DFT results

Calculations on Ag₃Cu₂Sr (R3m, #160) with PBEsol+D3(BJ) (remark: doubtful: the cell and its end members may not have kept one structure) yield an energy of mixing from SrAg5 and SrCu5 in the F-43m structure of 97.89 meV/atom.